First-principles data

According to DFT-r2SCAN, an In atom (with a share of the trapped electrons; neighbours O at 2.08, 2.11, 2.13 and 2.28 Å; nearest metal In at 2.94 Å; 1.83 Å from the defect) at an O vacancy (charge 0; the missing O was bonded to 3 In; nearest metals In at 1.6 Å, In at 1.8 Å, In at 2.3 Å, Ga at 3.6 Å and In at 3.8 Å) in amorphous In-Ga oxide (In:Ga = 3:1) (remark: not checked against measurements; a learned potential made the glass; with the core hole its sign may differ) has an In 1s binding energy shift in the initial-state approximation, relative to the In mean in the pristine film of 0.15 eV and an In 1s binding energy shift without final-state effects, relative to the same atom in the absence of the defect of 0.35 eV. According to r²SCAN+rVV10//rev-vdW-DF2, atomic C on O-precovered Ir(111) (9.7 O/nm²) (A = 1.03 nm²) (remark: the same calculation in rev-vdW-DF2 missed its lab check on clean surfaces; the layer rearranges into a higher form than its reference, and a lower one may exist; the search may have missed a lower arrangement of the layer) has a ΔE$_{form}$ (ref. CH$_4$(g) and H$_2$(g)) of 3.16 eV and a ΔE$_{ads}$ relative to the clean surface (positive = weaker adsorption) of 1.75 eV. At the PBEsol ΔSCF on HSE06 geometries level, an As atom (bonded to 1 As at 2.47 Å, 1 Ga at 2.51 Å and 2 In at 2.65 to 2.68 Å; bonded to the added As; 6.8 Å into the In0.5Ga0.5As from the interface) at As on Ga's site with added H (charge +1; 8.8 Å into the In0.5Ga0.5As from the interface) in a stack of overlayer of Al$_2$O$_3$ on (001)-oriented In$_{0.5}$Ga$_{0.5}$As terminated by arsenic atoms (remark: atoms' shifts narrowly missed their lab check; one small model of the interface; the alloy is an ordered stand-in) shows a ΔE$_B$(As 3d) relative to the same atom in the defect-free system of 0.51 eV, an As 3d initial-state shift referenced to the same atom without the defect of 0.59 eV and a final-state (screening) contribution to the As 3d binding energy shift relative to the same atom in the defect-free structure of -0.08 eV. According to rev-vdW-DF2 with HSE06 band edges, the point defect Pt$_{Cd}$ in greenockite (cadmium(II) sulfide) (chemical potentials referenced to the elemental phases) (remark: not checked against measurements) has an energy of defect formation with the Fermi level at the gap centre of 2.89 eV and a most stable charge state with the Fermi level at midgap of 0.00 e. At the HSE06 on r²SCAN geometries level, a Zn atom (bonded to 4 O; 2.87 Å from the defect) at an O vacancy holding two H (charge 0; as two H on metals; the missing O was bonded to 4 Zn; nearest metals Zn at 1.6 Å, Zn at 2.1 Å, Zn at 2.1 Å, Zn at 2.7 Å and Zn at 3.5 Å) in amorphous Ga-Zn mixed oxide with a molar Ga-to-Zn ratio of 1:5 (remark: such values missed their lab check; a learned potential made the glass; includes a lasting rearrangement of the glass) shows a ⁶⁷Zn C_Q of 17.3 MHz. At the ωB97X-D3(BJ) level, the reactant complex of the gas-phase protolysis Ti(N(CH3)2)2Cl2 + HCOOH → Ti(N(CH3)2)2(HCOO)Cl + HCl (singlet spin state) shows a H-Cl internuclear distance for the bond formed in going from reactants to products of 2.10 Å and a Mayer bond order for the hydrogen–chlorine bond established in the course of the reaction of 0.15. At the HSE06 on r²SCAN geometries level, an O atom (bonded to 3 In and 1 Zn; 3.11 Å from the defect) at an O vacancy with one H 2.2 Å away (charge -1; as H on metal; the missing O was bonded to 2 In and 1 Zn; the metals nearest to the vacant site are Zn at 1.7 Å, In at 1.7 Å, In at 1.9 Å, Zn at 3.1 Å and Zn at 3.5 Å) in amorphous In-Zn oxide (In:Zn = 1:1) (remark: such values missed their lab check; a learned potential made the glass; it may ionize in a larger cell; metals trap two of the electrons, and in HSE06 such forms are almost never as stable as charge +1) shows an oxygen-17 quadrupolar coupling C_Q of -2.05 MHz. According to PBEsol ΔSCF on r²SCAN+rVV10 geometries, a C atom (in C2H5; bonded to 2 H and C, and to Si of the surface) of reacted ZnEt2 (split into C2H5Zn (on Ge) and C2H5 (on Si)) on clean Si$_{0.5}$Ge$_{0.5}$(100)-p(2×2) with buckled dimers (adsorbed at an areal density of 0.82/nm²) (remark: its lab check passed, but had no case like this; one random arrangement of the alloy; other products may be lower) has a C 1s BE (vs. E$_{vac}$ of the adsorbate-free surface, one-point calibration to experiment) of 288.89 eV.